Calculated properties

InSb (indium antimonide), iron on the indium site, in the growth that favours it most, with chemical potentials relative to the elements of 0 eV for Fe and -0.41 eV for In; r2SCAN+rVV10 with HSE06 band edges (remark: an unsure finite-size correction; not checked against measurements); E_f(q = 0, E_F = E_VBM): 1.33 eV; E_f(q = -1, E_F = E_VBM): 1.70 eV; E_f(q = -2, E_F = E_VBM): 2.73 eV; energy of defect formation with the Fermi level at the gap centre: 1.33 eV
CH₃N(CH₂)CH₃ adsorbed on the Al/Rh-terminated RhAl(110) surface; optB88-vdW//rev-vdW-DF2 (remark: the same calculation in rev-vdW-DF2 missed its lab check); formation energy taking CH₄(g), NH₃(g) and H₂(g) as reference states: 2.03 eV
non-crystalline SiO₂ with 4.1 surface OH groups per square nanometer, reaction [C5H13O2Si]* + Mo(CO)6 → [C5H13O2Si]Mo(CO)5* + CO at a full inhibitor layer of trimethoxy(propyl)silane (bound by Si(nPr)(OMe)3 + H* → SiC5H13O2* + CH4O; 2.8 per nm²), less one molecule per cell,, 1.45 nm² cell, gas at 10 Pa; transition-state theory on r2SCAN+rVV10 (remark: not checked against measurements; one patch of a glass that a learned potential made; the slab has a lower form; with estimated vibrations); lg(A/s⁻¹) for the forward reaction of the adsorbed reactant, T = 250 °C: 11.7; decadic logarithm of the rate coefficient in s⁻¹ for reaction out of the adsorbed state at 250 °C: -3.7
C (carbon) (Fd3̄m, no. 227), interstitial magnesium atom, charge +2, no free-carrier scattering, 1e20 defects/cm³; PBEsol (partly with r2SCAN force constants) + T-matrix and Boltzmann transport (remark: the same calculation in r2SCAN missed its lab check on dopants that give free carriers; from a small supercell, whose images affect the defect strongly); κ_L at 200 K: 1200 W/(m K); κ_L at 400 K: 422 W/(m K); κ_L at 600 K: 336 W/(m K)
clean (110) surface of NiAl, surface Ni atom (bonded to 6 Al and 4 Ni, and to 2 C of the adsorbate; 0.1 Å above the adsorbate-free surface's top heavy atom; one of 2 alike) beside intact adsorbed C2H2, coverage 1.08 per nm²; PBEsol ΔSCF on r2SCAN+rVV10 geometries (remark: its lab check passed, but had no case like this); E_B(Ni 2p3/2) (E_F = 0, calibrated to one experimental line): 852.58 eV; Ni 2p3/2 binding energy shift relative to the substrate peak: -0.29 eV
wurtzite-structure GaN containing 12.5 at.% beryllium and 12.5 at.% titanium relative to total cations, stress-free, one quasi-random Ga36Be6Ti6N48 cell; r2SCAN+rVV10; mean Born effective charge of Ga, ⊥ c: 2.69 e; mean Z*_33 of Ga (3 ∥ c): 2.83 e; mean Born effective charge of Ti, ⊥ c: 3.53 e; mean Z*_33 of Ti (3 ∥ c): 4.04 e; mean Born effective charge of Be, ⊥ c: 1.87 e; mean Z*_33 of Be (3 ∥ c): 1.99 e
single nitrogen adatom on a bare AlN(101̄0) surface; transition-state theory on rev-vdW-DF2 with r2SCAN+rVV10's prefactor (remark: the same calculation in r2SCAN+rVV10 missed its lab check on barriers; assumes that the spin changes freely along the path); hopping rate per path in the easiest direction at 25 °C: 3.5e-17 s⁻¹; hopping rate per path in the easiest direction at 100 °C: 3.4e-11 s⁻¹; hopping rate per path in the easiest direction at 250 °C: 0.00022 s⁻¹; hopping rate per path in the easiest direction at 400 °C: 1.4 s⁻¹
process MgF(g) + e⁻ → Mg⁺(g) + F(g) + 2e⁻; B2GP-PLYP-D3(BJ)//ωB97X-D3(BJ) (remark: not checked against measurements); thermodynamic energy threshold E_thr at 0 K: 12.04 eV